First-principles data

Formula & Symmetry & Case & Method & Remark & Enthalpy of formation [eV atom⁻¹] & expt. \\
\hline
Ge$_5$Si$_7$ & P3m1 & - & LDA & doubtful: it includes the strain energy of another functional's geometry & 0.03 & - \\
ordered MgSiAs$_{0.5}$P$_{1.5}$ & C2 & - & PET-OMat-S (machine-learned potential) & - & -0.40 & - \\
ordered CdSn$_2$S$_{1.5}$Se$_{1.5}$ & P2/m & - & PBEsol & - & -0.45 & - \\
CrGaS$_2$Br$_2$ & Pmm2 & two-dimensional structure, 1L & PBE & doubtful: it includes the strain energy of another functional's geometry & -0.82 & - \\
ordered In$_{0.4}$Al$_{0.6}$P$_{0.4}$As$_{0.6}$ & Cm & - & MACE-MPA-0 (machine-learned potential) & - & -0.41 & - \\
Pt$_2$Si & I4/mmm & - & PBE & - & -0.72 & formation enthalpy = -213.4 kJ/mol \\
ordered Hf$_{2.5}$Zr$_{0.5}$N$_4$ & R-3m & - & PET-OMat-S (machine-learned potential) & - & -1.70 & - \\
In4Ga2PAs5 & Cm & - & SevenNet-l3i5 (machine-learned potential) & - & -0.27 & - \\
4H-SnS$_2$ & - & - & PBE+D3 & doubtful: it includes the strain energy of another functional's geometry & -0.40 & SnS2 (P-3m1): formation enthalpy = -154 kJ/mol (298 K) \\
ordered YSc$_{0.5}$Al$_{0.5}$N$_2$ & R3m & - & PBE & - & -1.49 & - \\
ordered Hf$_{0.5}$Ti$_{0.5}$N & Pmmn & - & PBE & - & -1.66 & - \\
Ba4Cl5F3 & Pm & - & PBEsol & - & -3.09 & - \\
ordered Ge$_{0.5}$Si$_{1.5}$CN$_4$ & Pm & - & LDA & - & -0.60 & - \\
ordered ScIn$_{0.5}$Ga$_{0.5}$O$_3$ & R3 & - & PBE & - & -2.55 & - \\
thortveitite-type In$_2$Ge$_2$O$_7$ & - & - & PBEsol+D3(BJ) & - & -1.73 & - \\
KRb3Cd4Cl12 & Im-3m & - & PBE & - & -1.48 & - \\